HISS predicts that O interstitial in amorphous Ga-Zn-O (Ga:Zn = 5:1) (site hosting a peroxide anion at net defect charge 0, cation–O distances 1.98 Å (Ga) and 2.02 Å (Zn) for one atom, 1.89 Å (Ga) and 2.06 Å (Zn) for the other) (remark: a learned potential made the glass; not checked against measurements, and a related check on crystals missed; a single hole may be bound too weakly; one site in one model; includes a lasting rearrangement of the glass) has a transition level ε(0/−) measured down from the CBM of 1.44 eV and a transition level ε(0/−) measured from the VBM of 3.00 eV.
DD-PBE0 gives O interstitial in amorphous In-Ga-Zn-O (In:Ga:Zn = 1:3:2) (site hosting a peroxide anion at net defect charge 0, cation–O distances 1.92 Å (Ga) and 2.12 Å (Zn) for one atom, 1.89 Å (Ga) and 2.00 Å (Zn) for the other) (remark: a learned potential made the glass; not checked against measurements, and a related check on crystals missed; a single hole may be bound too weakly; one site in one model; includes a lasting rearrangement of the glass) a transition level ε(−/2−) measured down from the CBM of 2.03 eV and a transition level ε(−/2−) measured from the VBM of 1.92 eV.
DFT (r2SCAN) gives O interstitial in amorphous Ga-Zn-O (Ga:Zn = 2:1) (peroxide site (stable at charge 0), O(1) coordinated by Ga 1.96 Å, Zn 2.02 Å, O(2) by Zn 1.98 Å, Ga 1.98 Å) (remark: a learned potential made the glass; not checked against measurements, and a related check on crystals missed; a single hole may be bound too weakly; one site in one model; includes a lasting rearrangement of the glass) a transition level ε(0/−) measured down from the CBM of 1.28 eV, a transition level ε(−/2−) measured down from the CBM of 1.60 eV, a transition level ε(0/−) measured from the VBM of 0.61 eV and a transition level ε(−/2−) measured from the VBM of 0.29 eV.
hybrid DFT (HSE06) predicts that interstitial O in amorphous In-Ga-Zn oxide (In:Ga:Zn = 4:1:1) (at a site where it rests at charge 0 as a peroxide ion, with O bonded to Zn at 2.08 Å, In at 2.16 Å, and O bonded to In at 2.18 Å, In at 2.31 Å, Zn at 2.36 Å) (remark: a learned potential made the glass; not checked against measurements, and a related check on crystals missed; a single hole may be bound too weakly; one site in one model) has a transition level ε(−/2−) measured down from the CBM of 1.06 eV and a transition level ε(−/2−) measured from the VBM of 1.14 eV.
hybrid DFT (HSE06) predicts that O interstitial in amorphous Ga-Zn-O (Ga:Zn = 1:2) (at a site where it rests at charge 0 as a peroxide ion, with O bonded to Zn at 1.97 Å, Ga at 2.21 Å, Zn at 2.24 Å, and O bonded to Zn at 1.93 Å, Zn at 2.00 Å) (remark: a learned potential made the glass; not checked against measurements, and a related check on crystals missed; the RPA puts such levels lower in energy; one site in one model; includes a lasting rearrangement of the glass) has a transition level ε(0/2−) measured down from the CBM of 1.54 eV.
HISS predicts that substitutional N on the O site in amorphous In-Zn-O (In:Zn = 1:5) (O site, first shell in the undefected cell: 2 Zn at 2.08, 2.08 Å + 2 In at 2.20, 2.31 Å) (remark: a learned potential made the glass; not checked against measurements, and a related check on crystals missed; one site in one model; includes a lasting rearrangement of the glass) has a transition level ε(+/−) measured down from the CBM of 0.97 eV.
hybrid DFT (HSE06) gives an O vacancy in amorphous InGaZnO4 of low density (4.75 g/cm³) (mean over 4 sites with 3 In around the O site) (remark: a learned potential made the glass; not checked against measurements; the RPA puts such levels lower in energy) an E_C − ε(+2/0) after any downhill hop in each charge state of 0.31 eV.
HSE06 (relaxed in HSE06) gives self-trapped holes (a peroxide at charge +2) in amorphous In-Zn oxide (In:Zn = 5:1) (on atoms within a few Å of an O site at the top of the valence band, originally bonded to Zn at 1.94 Å, In at 2.08 Å, In at 2.11 Å, Zn at 2.18 Å) (remark: a learned potential made the glass; not checked against measurements, and a related check on crystals missed; one site in one model) a transition level ε(2+/0) measured down from the CBM of 0.40 eV, a transition level ε(2+/+) measured down from the CBM of -0.94 eV, a transition level ε(2+/0) measured from the VBM of 1.61 eV and a transition level ε(2+/+) measured from the VBM of 2.95 eV.
DD-PBE0 gives self-trapped holes (a peroxide at charge +2) in amorphous In-Ga-Zn oxide (In:Ga:Zn = 5:1:3) (on atoms within a few Å of an O site at the top of the valence band, originally bonded to Zn at 1.89 Å, In at 2.07 Å, In at 2.24 Å, In at 2.24 Å) (remark: a learned potential made the glass; not checked against measurements, and a related check on crystals missed; a single hole may be bound too weakly; one site in one model) a transition level ε(2+/+) measured down from the CBM of 1.13 eV and a transition level ε(2+/+) measured from the VBM of 1.53 eV.
HSE06 (relaxed in HSE06) predicts that O interstitial in amorphous In-Ga-Zn-O (In:Ga:Zn = 2:1:2) (where the defect of charge 0 is a peroxide species, first O coordinated to Zn at 1.95 Å and In at 2.14 Å, second to In at 2.17 and 2.34 Å) (remark: a learned potential made the glass; not checked against measurements, and a related check on crystals missed; the RPA puts such levels lower in energy; one site in one model) has a transition level ε(0/2−) measured down from the CBM of 0.65 eV.
hybrid DFT (HSE06) gives oxygen vacancy (V_O) in amorphous indium germanium oxide with In:Ge = 5:1 (O site coordinated to 3 In, mean of 5 sites) (remark: a learned potential made the glass; not checked against measurements; the RPA puts such levels lower in energy; some of its traps are shallow in r2SCAN, and may ionise in a larger cell; leaves out sites that trap nothing; at some sites another trap is over 1 eV lower) a +2/0 transition level below the conduction band, with both charges kept at one site of -0.23 eV.
hybrid DFT (HSE06) predicts that O interstitial in amorphous In-Ga-O (In:Ga = 3:1) (site whose q = 0 relaxed structure is a peroxide, cation distances 2.04 Å (Ga) and 2.14 Å (In) for one O, 2.16, 2.32 and 2.40 Å (all In) for the other) (remark: a learned potential made the glass; not checked against measurements, and a related check on crystals missed; a single hole may be bound too weakly; one site in one model; includes a lasting rearrangement of the glass) has a transition level ε(0/−) measured down from the CBM of -0.05 eV.